Crystal  Space group  System  Functional  Remark  Strain normal to the (0001) plane [%]
ZnMgPI  P3m1  (0001) in-plane biaxial strain of +0.8%  PBEsol  -  -0.424
NiPd  R-3m  (0001) in-plane biaxial strain of -0.75%  PBEsol  -  0.570
W3ZrS4Se4  P-6m2  -1.2% biaxial strain in the (0001) plane  PBE+D3(BJ)  -  0.542
ReMoW2S8  P-6m2  (0001) in-plane biaxial strain of -2%  PBE+D3(BJ)  -  1.194
In2Ni4MnSc  R-3m  (0001) in-plane biaxial strain of -0.75%  PBE  -  0.511
SnZnO3  R32  (0001) in-plane biaxial strain of -1%  PBEsol  -  0.916
Al3Sc4N7  R-3m  (0001) in-plane biaxial strain of +1%  r2SCAN  -  -0.339
2H-SnS2  -  (0001) in-plane biaxial strain of -0.5%  PBE+D3(BJ)  -  0.458
NiPtFe  P3m1  (0001) in-plane biaxial strain of +3%  PBEsol  -  -2.105
ordered AlSe0.5S0.5  P-6m2  (0001) in-plane biaxial strain of +1.5%  PBE+D3(BJ)  -  -0.821
beta-HfNCl  -  (0001) in-plane biaxial strain of +0.8%  PBE+D3(BJ)  -  -0.592
TaV2MoCN3  P3m1  -1.2% biaxial strain in the (0001) plane  PBE  -  0.501
β-Si3N4  P63/m  +1.2% biaxial strain in the (0001) plane  PBEsol  -  -0.477
ordered In0.75Al0.25P  R3m  (0001) in-plane biaxial strain of -1%  PBEsol  -  0.605
Ta3C2Si  P63/mmc  -1% biaxial strain in the (0001) plane  r2SCAN  doubtful  1.205
ordered Zr0.5Ti0.5N  R-3m  (0001) in-plane biaxial strain of +2%  PBEsol  -  -1.579
AcN  P63mc  +1.5% biaxial strain in the (0001) plane  r2SCAN  -  -2.651
ordered ZnS0.5Se0.5  P3m1  (0001) in-plane biaxial strain of -0.75%  LDA  -  0.482
Si3As3N  P63/m  (0001) in-plane biaxial strain of +3%  r2SCAN  -  -2.148
Ga2NAs  P3m1  +2.4% biaxial strain in the (0001) plane  r2SCAN  -  -1.320
Cu2NiCo  P3m1  (0001) in-plane biaxial strain of -1%  PBE  -  0.635
AlGa3Zn2O8  R-3m  (0001) in-plane biaxial strain of -1.5%  PBEsol  -  0.998
rhombohedral CrBr3  -  (0001) in-plane biaxial strain of -1.5%  rev-vdW-DF2  -  0.737
ordered Ge0.125Si0.875  R3  (0001) in-plane biaxial strain of +1.6%  PBEsol  -  -0.911